Simulation summary

reduced-density amorphous InGaZnO4 (ρ = 5.24 g cm⁻³), O atom (bonded to 1 In and 2 Ga; 2.76 Å from the defect) at an O vacancy (charge 0; the missing O was bonded to 1 Ga and 2 Zn; nearest metals Zn at 1.4 Å, Zn at 1.6 Å, Ga at 1.6 Å, Zn at 3.5 Å and Ga at 3.6 Å) by r2SCAN (remark: such values missed their lab check; a learned potential made the glass) -> ¹⁷O NMR quadrupolar coupling parameter C_Q 5.32 MHz, quadrupolar asymmetry parameter ηQ 0.68